When the reaction H2Se(g) → SeH* + H* (dissociative adsorption) at two neighbouring rebonded atoms at a step's foot (bare Si and bare Si) on otherwise H-covered Si(001)-2×1 with rebonded SB steps (4.73 nm² cell) is calculated with r²SCAN+rVV10, the product-state bond length of the newly formed Se–Si bond is 2.30 angstrom and the product-state bond length of the newly formed H–Si bond is 1.49 angstrom.